DFT results

## InGaZnO₄ in the amorphous state, Zn atom (bonded to 4 O at 1.91 to 1.99 Å), pristine, quenched model 1
LAK on r2SCAN geometries results
remark: such values missed their lab check; a learned potential made the glass
quadrupole coupling C_Q of ⁶⁷Zn: 22.3 MHz